PBE+U run on Cu2 In2 S1 Te3 [C2] finished: hole mass (harmonic mean over directions) = 0.196 m_e
GGA-PBE run on Mg3 O5 Zn2 [C2/m] (remark: doubtful) finished: hole mass (harmonic mean over directions) = 1.536 m_e
GGA-PBE run on Ge1 O12 Si4 Sn1 [C2] finished: hole mass (harmonic mean over directions) = 3.365 m_e
rev-vdW-DF2 run on 3R-WS2 [R3m], sheet, 1 layer finished: hole mass (harmonic mean over directions) = 0.425 m_e
DFT-LDA run on Al2 Ga2 In4 S3 Se5 [Pm] finished: hole mass (harmonic mean over directions) = 0.223 m_e, energy of mixing from In4Ga4S3Se5 and In4Al4S3Se5 in the Pm structure = -11.88 meV/atom
GGA-PBEsol run on Cl4 Mo1 O4 W1 [Pm] (remark: doubtful) finished: hole mass (harmonic mean over directions) = 1.827 m_e
GGA-PBE run on Al1 Ga1 In1 N3 [Cm] (remark: doubtful) finished: hole mass (harmonic mean over directions) = 0.480 m_e
mBJ run on In1 S4 Tl3 [I422] finished: hole mass (harmonic mean over directions) = 0.651 m_e
rev-vdW-DF2 run on Al2 Br8 In1 Tl1 [P-1] (remark: doubtful) finished: hole mass (harmonic mean over directions) = 1.120 m_e
GGA-PBE run on Ag1 Al1 F6 K1 Rb1 [F-43m] (remark: doubtful) finished: hole mass (harmonic mean over directions) = 5.337 m_e
GGA-PBEsol run on NaLi7F8 [Fm-3m] (remark: doubtful) finished: hole mass (harmonic mean over directions) = 2.442 m_e
RPBE run on Au3SbS3 [R3c] finished: hole mass (harmonic mean over directions) = 0.503 m_e
DFT-LDA run on S1 Se7 W4 [R3m], 2D sheet, 2-layer-thick film finished: hole mass (harmonic mean over directions) = 1.163 m_e
PW91 run on BAs [P3m1], sheet, 4 layers (remark: doubtful) finished: hole mass (harmonic mean over directions) = 0.581 m_e
r²SCAN+D3(BJ) run on Mo1 S2 Se2 W1 [Cm], 2D sheet, thickness 1 layer finished: hole mass (harmonic mean over directions) = 0.493 m_e
mBJ run on Al1 Lu1 O3 [R32] (remark: doubtful) finished: hole mass (harmonic mean over directions) = 2.442 m_e
GGA-PBEsol run on YInAl2O6 [R3] (remark: doubtful) finished: hole mass (harmonic mean over directions) = 1.557 m_e
GGA-PBE run on Mo1 O6 W1 [Pmn2_1], 2D sheet, thickness 1 layer finished: hole mass (harmonic mean over directions) = 1.191 m_e
SCAN run on Mo1 S2 Te2 W1 [Cm] finished: hole mass (harmonic mean over directions) = 1.449 m_e
PBE+U run on Ge1 O6 Ti2 [C2] (remark: doubtful) finished: hole mass (harmonic mean over directions) = 2.825 m_e
r²SCAN run on N2 Sc1 Y1 [P4/mmm] finished: hole mass (harmonic mean over directions) = 0.365 m_e
r²SCAN run on S1 Se1 W1 [P-3m1], 2D sheet, 3-layer-thick film finished: hole mass (harmonic mean over directions) = 0.730 m_e
WC run on Bi1 Ga2 O6 Sc1 [R3] finished: hole mass (harmonic mean over directions) = 2.007 m_e
GGA-PBEsol run on SnGeSi2O8 [P1] (remark: doubtful) finished: hole mass (harmonic mean over directions) = 1.958 m_e
GGA-PBE run on SnPb2Mg3Se6 [C2/m] finished: hole mass (harmonic mean over directions) = 0.245 m_e, shear modulus (Hill average) = 28.30 GPa, Young's modulus (Hill average) = 72.22 GPa, highest zone-centre vibration of the computed cell = 214.7 cm⁻¹, energy of mixing from PbMgSe2 and SnMgSe2 in the R-3m structure = 0.615 meV/atom, Poisson's ratio (Hill average) = 0.276
GGA-PBEsol run on Sn2SiGeO8 [Imm2] finished: hole mass (harmonic mean over directions) = 1.361 m_e, shear modulus (Hill average) = 96.89 GPa, Young's modulus (Hill average) = 251.7 GPa, highest zone-centre vibration of the computed cell = 825.4 cm⁻¹, Poisson's ratio (Hill average) = 0.299, longitudinal speed of sound in a polycrystal = 7.390 km/s
mBJ run on Cd2GeSiO6 [P21/c] finished: hole mass (harmonic mean over directions) = 1.716 m_e
LAK run on CdPSe3 [R-3] finished: hole mass (harmonic mean over directions) = 1.013 m_e
GGA-PBEsol run on Br6 Mg1 Sn2 [P-31m] finished: hole mass (harmonic mean over directions) = 0.504 m_e, shear modulus (Hill average) = 10.79 GPa, Young's modulus (Hill average) = 29.18 GPa, elastic constant C11 = 43.55 GPa, elastic constant C12 = 26.16 GPa, elastic constant C13 = 28.20 GPa
GGA-PBE run on Al7 Ca2 Ga1 O14 [P1] (remark: doubtful) finished: hole mass (harmonic mean over directions) = 1.734 m_e
GGA-PBEsol run on Li4TeSeO8 [Amm2] (remark: doubtful) finished: hole mass (harmonic mean over directions) = 2.449 m_e
optB88-vdW run on Hf4S3Se5 [Cm], sheet, 2 layers finished: hole mass (harmonic mean over directions) = 0.195 m_e